| Crystal | Symmetry | Functional | Result |
|---|---|---|---|
| LiNa5B2P4 | P-1, No. 2 | r2SCAN+rVV10 | pressure coefficient of the mean refractive index 21.10 10⁻³ per GPa; max. stress optical coefficient (SOC) 65.66 per TPa; maximum acousto-optic figure of merit M_2 for longitudinal waves 33.62 10⁻¹⁵ s³/kg; maximum Brillouin figure of merit n⁷p²/(ρv) 2005 10⁻⁹ m² s/kg |
| Cs4Br3Cl9 | Pm | r2SCAN+rVV10 | pressure coefficient of the mean refractive index 54.64 10⁻³ per GPa; max. stress optical coefficient (SOC) 157.5 per TPa; maximum acousto-optic figure of merit M_2 for longitudinal waves 141.03 10⁻¹⁵ s³/kg; maximum Brillouin figure of merit n⁷p²/(ρv) 1633.4 10⁻⁹ m² s/kg |
| BaAuTeF | Cmme | r2SCAN+rVV10 | pressure coefficient of the mean refractive index 20.47 10⁻³ per GPa; max. stress optical coefficient (SOC) 45.9 per TPa; maximum acousto-optic figure of merit M_2 for longitudinal waves 129.75 10⁻¹⁵ s³/kg; maximum Brillouin figure of merit n⁷p²/(ρv) 1192 10⁻⁹ m² s/kg |
| K2PdBrF3 | Amm2 | r²SCAN | pressure coefficient of the mean refractive index 32.30 10⁻³ per GPa; max. stress optical coefficient (SOC) 42.95 per TPa; maximum acousto-optic figure of merit M_2 for longitudinal waves 94.6 10⁻¹⁵ s³/kg |
| stannous iodide (SnI2) | Pnma, No. 62 | r2SCAN+rVV10 | pressure coefficient of the mean refractive index 117.45 10⁻³ per GPa; max. stress optical coefficient (SOC) 173.9 per TPa; maximum acousto-optic figure of merit M_2 for longitudinal waves 609.42 10⁻¹⁵ s³/kg; maximum Brillouin figure of merit n⁷p²/(ρv) 5985 10⁻⁹ m² s/kg |
| Ba3H2I3F | P4/nmm, No. 129 | r2SCAN+rVV10 | pressure coefficient of the mean refractive index 22.52 10⁻³ per GPa; max. stress optical coefficient (SOC) 9.8 per TPa; maximum acousto-optic figure of merit M_2 for longitudinal waves 30 10⁻¹⁵ s³/kg; maximum Brillouin figure of merit n⁷p²/(ρv) 268.6 10⁻⁹ m² s/kg |
| RbBrCl2 | Pnma, No. 62 | r2SCAN+rVV10 | pressure coefficient of the mean refractive index 50.84 10⁻³ per GPa; max. stress optical coefficient (SOC) 79.56 per TPa; maximum acousto-optic figure of merit M_2 for longitudinal waves 118.2 10⁻¹⁵ s³/kg; maximum Brillouin figure of merit n⁷p²/(ρv) 1662 10⁻⁹ m² s/kg |
| PbCaS2 | R-3m, No. 166 | r2SCAN+rVV10 | pressure coefficient of the mean refractive index 8.78 10⁻³ per GPa; max. stress optical coefficient (SOC) 30.17 per TPa; maximum acousto-optic figure of merit M_2 for longitudinal waves 15.43 10⁻¹⁵ s³/kg; maximum Brillouin figure of merit n⁷p²/(ρv) 862 10⁻⁹ m² s/kg |
| Ca2PbI6 | P-31m | r2SCAN+rVV10 | pressure coefficient of the mean refractive index 29.49 10⁻³ per GPa; max. stress optical coefficient (SOC) 40.24 per TPa; maximum acousto-optic figure of merit M_2 for longitudinal waves 48.54 10⁻¹⁵ s³/kg; maximum Brillouin figure of merit n⁷p²/(ρv) 795 10⁻⁹ m² s/kg |
| Rb2MgCl4 | I4/mmm | r2SCAN+rVV10 | pressure coefficient of the mean refractive index 14.86 10⁻³ per GPa; max. stress optical coefficient (SOC) 6.62 per TPa; maximum acousto-optic figure of merit M_2 for longitudinal waves 5.80 10⁻¹⁵ s³/kg; maximum Brillouin figure of merit n⁷p²/(ρv) 140.2 10⁻⁹ m² s/kg |
| PdK2H4 | I4/mmm, No. 139 | r2SCAN+rVV10 | pressure coefficient of the mean refractive index 22.72 10⁻³ per GPa; max. stress optical coefficient (SOC) 9.8 per TPa; maximum acousto-optic figure of merit M_2 for longitudinal waves 10.23 10⁻¹⁵ s³/kg; maximum Brillouin figure of merit n⁷p²/(ρv) 140.6 10⁻⁹ m² s/kg |
| antifluorite Na2S | Fm-3m | r2SCAN+rVV10 | pressure coefficient of the mean refractive index 0.32 10⁻³ per GPa; max. stress optical coefficient (SOC) 7.1 per TPa; maximum acousto-optic figure of merit M_2 for longitudinal waves 0.34 10⁻¹⁵ s³/kg; maximum Brillouin figure of merit n⁷p²/(ρv) 13.6 10⁻⁹ m² s/kg |
| potassium iodide (KI) | Cmcm, No. 63 | r2SCAN+rVV10 | pressure coefficient of the mean refractive index 34.50 10⁻³ per GPa; maximum acousto-optic figure of merit M_2 for longitudinal waves 31.11 10⁻¹⁵ s³/kg; maximum Brillouin figure of merit n⁷p²/(ρv) 240.3 10⁻⁹ m² s/kg |
| BaLiTeF | P4/nmm, No. 129 | r²SCAN | pressure coefficient of the mean refractive index 10.24 10⁻³ per GPa; max. stress optical coefficient (SOC) 5.37 per TPa; maximum acousto-optic figure of merit M_2 for longitudinal waves 6.35 10⁻¹⁵ s³/kg; maximum Brillouin figure of merit n⁷p²/(ρv) 123.1 10⁻⁹ m² s/kg |
| La2O2Te | I4/mmm | r2SCAN+rVV10 | pressure coefficient of the mean refractive index 5.58 10⁻³ per GPa; max. stress optical coefficient (SOC) 7.3 per TPa; maximum acousto-optic figure of merit M_2 for longitudinal waves 3.87 10⁻¹⁵ s³/kg; maximum Brillouin figure of merit n⁷p²/(ρv) 159 10⁻⁹ m² s/kg |
| NbTaK2O6 | R3m, No. 160 | r2SCAN+rVV10 | pressure coefficient of the mean refractive index 8.80 10⁻³ per GPa; maximum acousto-optic figure of merit M_2 for longitudinal waves 25.92 10⁻¹⁵ s³/kg; maximum Brillouin figure of merit n⁷p²/(ρv) 1360 10⁻⁹ m² s/kg |